Calculated properties

[r²SCAN] BaTiO3 (barium titanate) (P4mm, tetragonal), tetragonal perovskite structure, in shear on (001) along [010], other stresses relaxed (remark: in r2SCAN the structure is unstable, or nearly so, even before it's strained): distance between the Ti-O neighbours that the load stretches most (at 0% shear strain) = 1.993 Å, distance between the Ti-O neighbours that the load stretches most (at 1.4% shear strain) = 2.217 Å, distance between the Ti-O neighbours that the load stretches most (at 1.92% shear strain) = 2.219 Å, distance between the Ti-O neighbours that the load stretches most (at 2.4% shear strain) = 2.220 Å, distance between the Ti-O neighbours that the load stretches most (at 3.5% shear strain) = 2.224 Å, distance between the Ti-O neighbours that the load stretches most (at 7% shear strain) = 2.222 Å